Simulation summary

compound & space group & case & functional & result \\
\hline
tantalum vanadium carbide Ta2V2C3 & R3m, no. 160 & - & DFT-PBEsol & volume 10.9 Å^3/atom \\
beryllium zinc telluride BeZnTe2 & P-4m2, no. 115 & uniaxially strained by +0.8% along [110] & DFT-PBEsol & E(ε) − E(0) 0.259 meV/atom; uniaxial stress (tension positive) 0.452 GPa \\